{"compound": "α-Al2O3", "system": "W interstitial (W_{i}), net spin 0 μB at charge +6 and 1 μB at charge +5, in a metastable form at charge +5", "method": "DD-r2SCAN", "remark": "the same atoms are lower as another defect; one charge is never the lowest (negative U); an unsure charge correction; such values missed their lab check", "vertical optical emission energy, conduction band to defect, charge +6 before capture [eV]": 7.86, "E_opt (vertical), hole photoionization to the valence band from charge +6 [eV]": 2.29}
{"compound": "ordered Hf0.5Zr0.5O2", "space_group": "#7", "system": "Sr-Sr pair (Sr_{Hf}–Sr_{Hf}), polar orthorhombic phase, Hf and Zr in alternate (001) planes, charge -1, spin 1/2, about C1 symmetry, nucleus: Zr with 7 O at 2.02 to 2.29 Å, 3.99 Å from the atom with the most spin", "method": "HSE", "remark": "this charge is never the stable one; the isotropic part is numerically unsure by about 3 MHz; the isotropic part lacks core polarization", "⁹¹Zr hyperfine interaction tensor eigenvalue closest to zero [MHz]": -13.2, "⁹¹Zr principal hyperfine coupling constant of intermediate magnitude [MHz]": -13.5, "A(⁹¹Zr) principal value (largest in magnitude) [MHz]": -30.8}
{"compound": "N(CH3)2 loss from adsorbed Al(N(CH3)2)(Cp) to give Al(Cp)* + N(CH3)2* on Al-terminated Ni2Al3(10-11)", "method": "RPBE//rev-vdW-DF2", "remark": "this method puts whole depositions too far uphill", "ΔE_r (each adsorbed species calculated separately) [eV]": -0.71}
{"compound": "step Rh(CH2CHCH2)(CO)2* + O* → Rh(CO)2* + CH2CH(CH2)O* on Rh(211) with a preadsorbed O coverage of 7.5 nm⁻²", "system": "1.07 nm² cell", "method": "harmonic transition-state theory on r2SCAN+rVV10//rev-vdW-DF2", "remark": "the same calculation in rev-vdW-DF2 missed its lab check on clean surfaces' barriers; the layer rearranges into a higher form than its reference, and a lower one may exist; the barrier may be too low, as DFT didn't follow the whole path; DFT didn't follow the whole path; the slab's lower magnetic state isn't used; may be too fast, as any rise to the separated fragments isn't counted", "log10 of the forward rate constant in site⁻¹ s⁻¹ at 200 °C and unit coverages": -6.1, "log10 of the forward rate constant in site⁻¹ s⁻¹ at 300 °C and unit coverages": -2.9, "log10 of the forward rate constant in site⁻¹ s⁻¹ at 400 °C and unit coverages": -0.7}
{"compound": "B4 ZnO", "system": "Cu substituting for Zn (Cu_{Zn}), charge +1, 2 unpaired electrons, no free-carrier scattering, averaged over directions", "method": "PBEsol (partly with r2SCAN force constants) + T-matrix and Boltzmann transport", "remark": "the same calculation in r2SCAN missed its lab check on dopants that give free carriers; the defect's scattering is probably a little low; leaves out scattering by the defect's spin or reorientation; the change in the bonds probably reaches beyond the atoms calculated; from a small supercell, whose images affect the defect strongly; sensitive to a small gap between the defect's levels", "phononic thermal conductivity at room temperature with 1 × 10¹⁷ defects per cubic centimeter [W/(m K)]": 46.4, "lattice thermal conductivity (LTC) with 1 × 10^18 defects/cm^3 at room temperature [W/(m K)]": 46.2, "κ_lat(300 K) at a defect concentration of 1×10¹⁹ cm⁻³ [W/(m K)]": 44.8, "lattice heat conductivity for 1 × 10²⁰ defects per cubic centimetre at room temperature [W/(m K)]": 36.3, "phononic thermal conductivity at room temperature with 1 × 10²¹ defects per cubic centimetre [W/(m K)]": 18.1}
{"compound": "clean GaAs(110) surface", "system": "C atom (bonded to 3 H and N; one of 2 alike) of intact adsorbed HNMe2, coverage 0.74 per nm²", "method": "HSE06 ΔSCF on r2SCAN+rVV10 geometries", "remark": "its lab check passed, but had no case like this", "C 1s BE (vs. E_vac of the adsorbate-free surface, one-point calibration to experiment) [eV]": 291.15}
{"compound": "pristine AlN(10-10)", "system": "ordered monolayer of the sulfonic acid C6H6O3S (R-SO3H → RSO3* + H*, R = phenyl, H* on a surface anion), 2.59 molecules per nm², 2 per cell", "method": "rev-vdW-DF2", "avg. no. of bonds to substrate [per molecule]": 2, "mean O_ads–Al_surf bond length [Å]": 1.89}
{"compound": "[Cr(SO4)2(H2O)4]⁻(aq)", "system": "octahedral, quartet, ligand bound by 2 sulfuryl O; ligand, in any protonation state: sulfate", "method": "ωB97M-V/SMD//B3LYP-D4 with 12 explicit outer waters", "total IAO charge on the outer water molecules [e]": 0.09}
{"compound": "BN", "space_group": "#216", "system": "Ni substituting for B (Ni_{B}), charge +1, spin 1, about Cs symmetry, nucleus: B with 4 N at 1.53 to 1.57 Å, 2.61 Å from the atom with the most spin, mean of 2 alike", "method": "HSE", "remark": "in a test radical the isotropic part was over 25% off the all-electron value", "A(¹¹B) principal value (smallest in magnitude) [MHz]": 0.66, "intermediate-magnitude principal value of the ¹¹B hyperfine tensor [MHz]": -3.10, "principal ¹¹B hyperfine coupling constant with the largest absolute value [MHz]": -4.04, "core contribution to A_iso(¹¹B) [MHz]": 0.29}
{"compound": "cubic SrTiO3 (Pm-3m) containing 1.0×10²¹ cm⁻³ substitutional Y on Sr sites (6.25% site fraction)", "system": "periodic array of neutral dopants, at the undoped r2SCAN lattice, no spin-orbit coupling", "method": "HSE06 on r2SCAN geometries", "remark": "not checked against measurements; forms that distort the whole host were lower", "band velocity at the Fermi surface normalized to the undoped band's (corrected for the dopant array's band folding)": 1, "retained spectral weight (unfolded band, Fermi surface) [%]": 99, "projection of the band onto Y atoms at the Fermi surface [%]": 0.3, "site-projected band weight at the Fermi surface (replaced atom, before doping) [%]": 0.1}
{"compound": "β-Si3N4(0001) with 6.0 NH2 and 6.0 NH per nm²", "system": "loss peak (mostly the scissor of NH2 bonded to Si) in the infrared difference spectrum (after less before, reacting groups only, field normal to the surface, 20 cm-1 line width) of the step Ru(chd)(CO)3 → Ru(chd)(CO)2* + CO (chd = 1,3-cyclohexadiene), 1.5 nm² cell", "method": "r2SCAN+rVV10", "remark": "such values missed their lab check in r2SCAN+rVV10; the product may have lower forms", "vibrational frequency in the harmonic approximation [cm-1]": 1535}
{"compound": "a-InGaZnO (In:Ga:Zn = 1:3:6)", "system": "Zn atom (bonded to 4 O at 1.90 to 2.02 Å), defect-free, quenched sample 8", "method": "HSE06 on r2SCAN geometries", "remark": "such values missed their lab check; a learned potential made the glass", "C_Q (e²qQ/h) of ⁶⁷Zn [MHz]": 14.8}
{"compound": "amorphous In-Ga-O with In:Ga = 3:1", "system": "O atom (bonded to 4 In; 2.81 Å from the defect) at interstitial H (charge -1; as H on metal; nearest metals In at 1.8 Å, In at 2.1 Å, In at 2.8 Å, In at 2.9 Å and In at 3.5 Å)", "method": "LAK on r2SCAN geometries", "remark": "such values missed their lab check; a learned potential made the glass; usually not the lowest form at this charge; the sign means little, as η is near 1", "C_Q(¹⁷O) [MHz]": 2.34}
{"compound": "pristine m-WO3(001)", "system": "ordered monolayer of the phosphonic acid C6H2F5O3P (R-PO(OH)2 → RPO3H* + H*, R = pentafluorophenyl, H* on a surface anion), 3.69 molecules per nm², 2 per cell", "method": "optB88-vdW on rev-vdW-DF2 geometries", "remark": "not checked against measurements; protons moved, so the layer isn't quite the equation's product", "per-molecule reaction energy ΔE_r (from the uncoated surface and gaseous reactant, ΔE_r < 0 favorable) [eV]": -2.54}
{"compound": "restructured a-SiO2 terminated by free OH after adsorption of 2.8 HF molecules per nm²", "system": "reaction HF(g) → HF(surface, split or whole), 1.45 nm² cell", "method": "RPBE//r2SCAN+rVV10", "remark": "not checked against measurements; a rebuilt layer, which a real surface needn't reach; its edge-sharing tetrahedra may be unusually reactive; one patch of a glass that a learned potential made", "mean ΔE_rxn from 1.4 nm⁻² up to this coverage [eV]": -0.82}
{"compound": "(110)-oriented silicon in which every top surface atom carries one H atom", "system": "etch step (*Si)(*SiH)2SiBr + HCl(g) → (*Si)(*SiH)SiBrCl + *SiH2 (HCl breaking the Si-Si chain bond), 1.25 nm² cell", "method": "HSE06-D3(BJ)//r2SCAN+rVV10", "remark": "not checked against measurements", "adsorption energy ΔE_ads of the unreacted species (more negative = more strongly bound) [eV]": -0.24, "E_rxn (product minus isolated reactants) [eV]": 1.02}